ScVCl6 (P-31c) by r²SCAN → shear modulus of elasticity 6 GPa, Young's modulus of elasticity 16 GPa
monoclinic Na₄MgSi₂Se₆ (C2) by r²SCAN → mean atomic volume 23.6 A^3/atom
tetragonal TaAl (P4/mmm) by r²SCAN → density 10.43 g cm⁻³, E_hull (compound itself excluded from the hull) 51 meV/atom, E_coh 6.05 eV/atom, density of states at the Fermi level 0.37 per eV per atom
Pb2MgO3 (Pnma) by r²SCAN → density 7.90 g cm⁻³, E_hull (compound itself excluded from the hull) 91 meV/atom, E_coh 4.36 eV/atom
orthorhombic ScZr₂N₃ (Immm) by anisotropic Eliashberg theory in PBEsol → superconducting critical temperature T_c (anisotropic Migdal–Eliashberg) 2.2 K
cubic Co₁₃Ni₁₆ (I-43m) by r2SCAN, quasi-harmonic to first order → average linear CTE at 300 K (r2SCAN) 11.4 ppm/K, average linear thermal expansion coefficient from 300 to 1000 K calculated with r2SCAN 12.1 ppm/K, mode-averaged Grüneisen parameter at 300 K calculated with the r²SCAN functional 1.99, thermal pressure coefficient αK_T at 300 K calculated with r²SCAN 7.15 MPa/K
Mg2NiIn8 (P4/mmm) by r2SCAN, Reuss's bound at 300 K → r2SCAN Reuss-averaged bulk modulus at 300 K 45.6 GPa
ScHf2Sn (Cmcm) by r²SCAN → density 9.28 g cm⁻³, E_hull (compound itself excluded from the hull) -23 meV/atom, E_coh 5.46 eV/atom, density of states at the Fermi level 0.53 per eV per atom
cubic La₄PtIn₁₂ (Im-3m) by r²SCAN → ΔH_f -0.65 eV/atom
rhombohedral Ca₂TeCl₂ (R-3m) by HSE06+D3 → calculated bandgap 3.26 eV
Ba2SrO3 (Immm) by r2SCAN+rVV10 → ΔH_f -2.88 eV/atom
RhSbS (P213) by HSE06+D3 → calculated bandgap 1.59 eV
orthorhombic Bi₂SeS₂ (Pnma) by r²SCAN → calculated Kane energy E_P of the lowest direct interband transition 0.08 eV
rhombohedral GeSiO₃ (R-3) by AMSET without the carriers' screening of phonons (r2SCAN's bands fitted to HSE06's, with spin-orbit coupling) → hole mobility at 900 K (AMSET) 11 cm²/Vs, maximum p-type power factor at 900 K from AMSET 2.8 μW/(cm K²), AMSET-predicted Seebeck coefficient α at n_h = 10¹⁹ cm⁻³ and T = 900 K 312 μV K⁻¹, dimensionless figure of merit at 900 K, optimized over hole concentration, for an assumed phonon thermal conductivity 0.21, μ_h (AMSET, 900 K, second-best axis) 10 cm²/Vs, polar optical phonon scattering rate of holes in the pure crystal at 900 K 281.4 per ps
tetragonal Li₄ReO₅ (I4/m) by r²SCAN → photon-energy span of the optically clear window above the lowest-lying plasmon mode 1.18 eV, bandwidth of hyperbolic dispersion 1.34 eV, chroma C* 11, lightness L* 44, a* (+ red, − green) 2, b* value -11
Ca4MnFe3O10 (P21/c) by r2SCAN+U (remark: without scattering by spins) → BTE-calculated LTC along the a axis at 300 K using r2SCAN+U 4.03 W/m·K, b-axis κ_L at 300 K from the phonon BTE with r2SCAN+U 3.61 W/m·K, lattice thermal conductivity along the c axis at 300 K (BTE, r2SCAN+U) 4.14 W/m·K, lattice thermal conductivity along the most conductive direction at 300 K (BTE, r2SCAN+U) 4.20 W/m·K, r2SCAN+U BTE mean phonon thermal conductivity at 300 K neglecting phonon-isotope scattering 3.95 W/m·K
rhombohedral Th₃PN₃ (R3m), temperature: 600, bands: hse06, carriers: holes, doping: 19 by strained cells' levels (r2SCAN, without spin-orbit coupling) → hole deformation potential Ξ_h 3.7 eV
CaLa2PtO6 (P21/c) by HSE06 → calculated min. direct gap 4.07 eV
rhombohedral Hf₃Co₈Cu (R3m) by r²SCAN → net magnetic moment μ 0.82 μB per atom
orthorhombic FeB₂ (iron diboride) (Pnma) by HSE06 → HSE06 BTE lattice thermal conductivity κ_L in the best-conducting direction at 300 K 57.29 W/m·K
cubic Nb₅W₃ (Im-3m), spin-orbit: if heavy by the Boltzmann equation for a metal (on r2SCAN's electron-phonon coupling, with PBEsol's spin-orbit correction) → intrinsic (phonon-limited) resistivity ρ at 300 K 9.77 μΩ·cm, lowest principal value of ρ_e-ph at 300 K from r2SCAN with any correction for spin-orbit interaction 9.77 μΩ·cm, ρ_max/ρ_min over directions (r2SCAN, SOC-corrected where applicable) 1.00, electron λ_mfp (300 K, r2SCAN, any SOC correction applied) 6.8 nm, r2SCAN Drude scattering time τ of electrons at 300 K, including any SOC correction 7.8 fs, r2SCAN resistivity of a square wire of width 8 nm at 300 K, including any spin-orbit correction 18.8 μΩ·cm
BaBiAs2 (C2/m) by r2SCAN+rVV10 → ΔH_f -0.71 eV/atom
monoclinic Ca₂RuGe₂ (C2/m), (20-1)-oriented surface by r²SCAN → vacuum work function 2.45 eV
tetragonal Hf₄N₅ (I4/m), (100)-oriented surface by r²SCAN → E_surf 1.70 J m-2
tetragonal Ca₂FeO₃Cl (P4/nmm) by a symmetry test for piezoelectricity → highest piezoelectric coupling k² for thickness-longitudinal vibration 0.0 %, d_33,max 0.0 pC/N, absolute c-axis piezoelectric strain coefficient d_33 0.0 pC/N, maximum longitudinal piezoelectric stress coefficient 0.00 C/m², maximum e31,f 0.00 C/m², maximum longitudinal piezoelectric voltage coefficient 0.0 mV m/N
hexagonal Pm₃Er (P6₃/mmc) by r²SCAN → mean atomic volume 34.4 A^3/atom
monoclinic Ag₂In₂TeSe₃ (C2) by HSE06 → calculated bandgap 0.93 eV
Na3As-type sodium phosphide by AMSET without the carriers' screening of phonons (r2SCAN's bands fitted to HSE06's, with spin-orbit coupling) → POP share of the total hole scattering rate at 600 K (pure crystal) 92 %, p-type power factor anisotropy at 600 K (AMSET, best-axis peak over worst-axis value at the same doping) 4.5, p-type PF_max (AMSET, best axis, 600 K) 11.8 μW/(cm K²), p-type conductivity at p = 10¹⁹ cm⁻³ and 600 K (AMSET) 3 S/cm, μ_h (p = 10¹⁹ cm⁻³, 600 K, AMSET) 2 cm²/Vs
tetragonal Hf₂Zn₃ (I4/mmm) by r²SCAN → density 10.86 g cm⁻³, E_hull (compound itself excluded from the hull) 91 meV/atom, E_coh 3.61 eV/atom, density of states at the Fermi level 0.61 per eV per atom
Dy5SnSe4 (I4/m) by r2SCAN+rVV10 → mean atomic volume 24.6 A^3/atom
cubic Bi₃Al₅O₁₂ (Ia-3d) by r²SCAN → net magnetic moment μ 0.00 μB per atom
Ta5GeB2 (I4/mcm) by r²SCAN → ΔH_f -0.66 eV/atom